First-principles data

Compound & System & Method & Remark & Isotropic hyperfine parameter a for ¹⁷O [MHz] & Anisotropic part b of the ¹⁷O hyperfine interaction (A∥ = a$_{iso}$ + 2b) [MHz] \\
\hline
θ-aluminum(III) oxide & vacancy–Mg complex ($\mathrm{V_{O}}$–$\mathrm{Mg_{Al}}$), charge 0, spin 1/2, on the O site with 3 Al at a mean 1.83 Å and the Al site with 6 O at a mean 1.93 Å, about C1 symmetry, nucleus: O with 3 Al at 1.77 to 1.85 Å, 3.42 Å from the atom with the most spin & r2SCAN on HSE06 geometries & this charge is never the stable one; in a test radical the isotropic part was over 25% off the all-electron value & -18.2 & -3.15 \\
m-hafnium(IV) oxide & Ta–La complex ($\mathrm{Ta_{Hf}}$–$\mathrm{La_{Hf}}$), charge +1, spin 1/2, about C1 symmetry, nucleus: O with 1 O at 2.09 Å and 4 Hf at 2.21 to 2.49 Å, 2.09 Å from the atom with the most spin & r2SCAN on HSE06 geometries & in a test radical the isotropic part was over 25% off the all-electron value & -94.4 & -72.0 \\